Al4 As3 P1 (space group P-4m2), +1% biaxial strain in the (001) plane
functional: DFT (PBEsol)
volume: 22 Å³ per atom